Calculated properties

GGA-PBEsol run on Al2LaO6Sc in #123, periodic 2/2 multilayer finished: hole effective mass (harmonic mean over directions) = 1.766 m_e
r2SCAN meta-GGA run on Pt2Mo-type MoNi2 in Immm finished: θD from elastic constants = 469.9 K
r2SCAN meta-GGA run on Co2Nb in #227 finished: N(E) within ~0.4 eV of EF = 1.397 states/eV per atom
GLLB-SC run on BaSrSn2N4 in I-4, 1 + 1 superlattice finished: me* = 0.31 m_e
sX-LDA run on Bi2Pb2S5, free-standing 2D crystal, bilayer, one layer rotated by 180°, S directly above S finished: computed lowest direct bandgap = 1.145 eV
PBEsol+D3 run on In2SSe in #10, periodic 1/1 multilayer (remark: doubtful: it relaxed to a cell whose proportions differ from the given one's by over 8%) finished: formation energy from the elements = -0.57 eV/atom
DFT-LDA run on L12 Ir3Ti finished: N(E) within ~0.4 eV of EF = 0.695 states/eV per atom
HSE06 hybrid DFT run on Ba2MgS2Se2Sr in #6, periodic 3/3 multilayer finished: hole effective mass (harmonic mean over directions) = 0.645 m_e
r²SCAN+SOC run on Ca2CdPt2 in #71 (remark: doubtful: it includes the strain energy of another functional's geometry) finished: formation energy from the elements = -0.86 eV/atom
GGA-PBEsol run on CoNiSn in #63 finished: total magnetic moment per atom = 0.29 μB per atom
MACE-MPA-0 (machine-learned potential) run on Au2MgTa in #123 finished: average volume per atom = 17.5 Å3/atom
MS2 run on S4SrY2 in #10 finished: me* = 0.48 m_e